Computed values

formula  system  method  remark  ¹⁷O quadrupolar coupling constant C_Q [MHz]  Voronoi spin population of the atom [electrons]
baddeleyite-type hafnium oxide  C–H complex (C_O–H_i), charge 0, spin 1/2, on the O site with 3 Hf at a mean 2.08 Å, about C1 symmetry, nucleus: O with 3 Hf at 2.05 to 2.13 Å, 2.86 Å from the atom with the most spin  r²SCAN on HSE06 geometries  this charge is never the stable one  -0.64  0.036